Computed values

amorphous phase of In-Ga-Zn-O with 5:1:6 cation stoichiometry, Zn atom (bonded to 4 O; 3.80 Å from the defect) at interstitial H (charge -1; as a hydroxyl; nearest metals Zn at 2.4 Å, In at 2.4 Å, Zn at 2.4 Å, In at 2.5 Å and Zn at 2.9 Å)
functional: r2SCAN
remark: such values missed their lab check; a learned potential made the glass; the structure isn't a minimum in HSE06; it may ionize in a larger cell; metals trap two of the electrons, and in HSE06 such forms are almost never as stable as charge +1
quadrupole coupling C_Q of ⁶⁷Zn: -22.8 MHz
field-gradient asymmetry η: 0.60

amorphous SiO2 surface with 1.4 free OH/nm², etch step (*O)Si(OH)3 + H2O(g) → *OH + Si(OH)4(g) (H2O breaking the last Si-O back bond; once the site has reacted with 2 H2O), Si site with initial Si-O bond lengths of 1.61, 1.63, 1.63 and 1.63 Å, cleavage of the 1.63 Å bond, 1.45 nm² surface cell
functional: r²SCAN+rVV10
remark: one patch of a glass that a learned potential made; one site of one small amorphous model; the reference surface relaxed to a lower form; the surface is metastable, as it has a lower form
length of the new O-H bond in the product: 0.96 Å

bare (111)-oriented rhodium surface, ordered monolayer of the phosphonic acid C11H25O3P (R-PO(OH)2 → RPO3H* + ½ H2, R = undecyl), surface density 3.22 molecules per nm², 1 in each cell
functional: optB88-vdW on rev-vdW-DF2 geometries
remark: this kind of calculation missed its lab check; such changes were mostly too negative; noisy by about 0.05 eV
change in work function on coating: -1.28 eV

ZrO2:Ga (Pca2₁, 6.25% cation-site substitution, 1.56% of O sites vacant for charge balance), (111) film with εxx = εyy = 0% in the film plane, one Zr30Ga2O63 SQS supercell, all polar units switched together via the tetragonal phase
functional: HSE06 on r²SCAN+rVV10 geometries
remark: not checked against measurements; the reversed state isn't stable
barrier to reach the tetragonal phase: 10.4 meV per formula unit

β-Ga2O3 (C2/m) with I on 5.56% of the O sites (3.2×10²¹ cm⁻³), periodic array of neutral dopants, site beside 3 Ga (1 of them tetrahedral), at the undoped r2SCAN lattice, no spin-orbit coupling
functional: HSE06 on r²SCAN geometries
remark: not checked against measurements
Fermi level above the conduction band edge: 1.818 eV

wurtzite Al0.75Sc0.25N with Hf on 6.25% of the cation sites and compensating vacancies on 2.08% of the cation sites, (0001) film at -3% biaxial strain, one quasi-random Al32Sc12Hf3N48 cell, uniform polarization reversal through the layered hexagonal structure
functional: HSE06 on r²SCAN+rVV10 geometries
theoretical band gap (at the transition state): 3.0 eV

an N vacancy with added 2 H near the interface of Si3N4 on the polar faces of GaN, 6.0 Å into the GaN from interface 2, the N face, (000-1), of GaN against Si3N4
functional: HSE06
remark: one site in one model; its depth differs with its charge; this method missed its lab check
isotropic Ga-69 hyperfine coupling of the atom with the most spin (charge state +2): 955.5 MHz

PtAl intermetallic [P2_13, No. 198], freestanding 0.73-nm-thick (100)-oriented thin film, film of 6 atomic layers, two mixed Al/Pt surfaces cut 0.92 Å above the underlying Al/Pt layer, top surface covered with an ordered chlorine adlayer of 4.2 atoms nm⁻²
functional: r2SCAN
relaxed interlayer spacing (layers 1 and 2 from the top): 0.857 Å
relaxed interlayer spacing (layers 2 and 3 from the top): 1.546 Å
relaxed interlayer spacing (layers 3 and 4 from the top): 0.871 Å

V_O–2H complex near the a-HfO2/a-SiO2 interface in model 2, 0.3 Å deep in a-HfO2, measured from interface 1
functional: HISS
remark: one site in one model; a metastable level in HSE06; the passivant doesn't stay bonded at the defect; includes a wider rearrangement of the stack; an unsure charge correction; its depth differs with its charge; the same calculation in HSE06 missed its lab check
transition level above valence band of amorphous HfO2 (+3/+2): 1.59 eV

SiO2 on (001)-oriented Si0.5Ge0.5 strained to match the silicon lattice, O atom (bonded to 2 Si at 1.61 to 1.65 Å with an angle of 125°; 2.4 Å from the defect's centre; 3.6 Å into the amorphous SiO2 from the interface) at interstitial H (charge -1; 2.0 Å into the amorphous SiO2 from the interface) in a stack
functional: r²SCAN ΔSCF on HSE06 geometries
remark: atoms' shifts narrowly missed their lab check; one small model of the interface; the alloy is an ordered stand-in
core-level O 1s binding-energy shift (relative to the mean line inside the amorphous SiO2 without the defect): -1.05 eV

wet-etch scission of the Si-N bond in the silicon oxynitride cluster Si(OSiH3)2(NH2)-NHSiH3 by 2 × HF, explicit solvation by 3 extra waters, 1 molar etchant in preassociated form, associative channel
functional: ωB97M-V/SMD//B3LYP-D4
remark: this method missed its lab check; the change with temperature is unreliable; probably overstates the barrier, as another protonated group would leave first; rough, as its top isn't a saddle; ωB97M-V's Si-N barriers are far below those from measured etch rates
Gibbs energy barrier at 80 °C (largest rise from the reactants or any minimum reached first): 24.1 kJ/mol
log10 of the Eyring rate per bond in s⁻¹ (80 °C, 1 mol/L of preassociated etchant): 9.3

4H-SiC [P6_3mc, No. 186], C-on-Si antisite adjacent to a Ga dopant on a Si site, 4H polytype, charge -1, Cs symmetry, local vibrational mode: the 2nd highest of 4, mostly of atoms other than the defect's C, in a phonon gap
functional: r2SCAN
remark: its lab check passed, but had no case like this
harmonic wavenumber: 698 cm-1